{"formula": "Hf4N", "sg": "Pm-3m", "xc": "DFT-r2SCAN", "CIE 1976 lightness": 75, "a* coordinate in CIELAB color space": 5, "color parameter b*": 3, "C* value in CIELAB color space": 6}
{"formula": "Sr2NiSb2", "sg": "C2/m", "xc": "r2SCAN+rVV10", "CIE 1976 lightness": 70, "a* coordinate in CIELAB color space": -1, "color parameter b*": 12, "C* value in CIELAB color space": 12}
{"formula": "CaCoP", "sg": "P4/nmm", "xc": "r2SCAN+rVV10", "CIE 1976 lightness": 75, "a* coordinate in CIELAB color space": -4, "color parameter b*": 8, "C* value in CIELAB color space": 9}
{"formula": "CaPtAl₄", "sg": "Pmma", "xc": "DFT-r2SCAN", "CIE 1976 lightness": 83, "a* coordinate in CIELAB color space": 1, "color parameter b*": -1, "C* value in CIELAB color space": 2}
{"formula": "Ca₂Rh₄Sn₃", "sg": "Cmce", "xc": "DFT-r2SCAN", "CIE 1976 lightness": 79, "a* coordinate in CIELAB color space": 1, "color parameter b*": 6, "C* value in CIELAB color space": 6}
{"formula": "La₃Pd₆Ag₂", "sg": "Im3̄m", "xc": "DFT-r2SCAN", "CIE 1976 lightness": 77, "a* coordinate in CIELAB color space": 2, "color parameter b*": 3, "C* value in CIELAB color space": 4}
{"formula": "Ti₂Pd₉In", "sg": "P4/mmm", "xc": "DFT-r2SCAN", "CIE 1976 lightness": 85, "a* coordinate in CIELAB color space": 1, "color parameter b*": 2, "C* value in CIELAB color space": 3}
{"formula": "CaNi₂P₂", "sg": "P4/nmm", "xc": "DFT-r2SCAN", "CIE 1976 lightness": 74, "a* coordinate in CIELAB color space": 4, "color parameter b*": 15, "C* value in CIELAB color space": 16}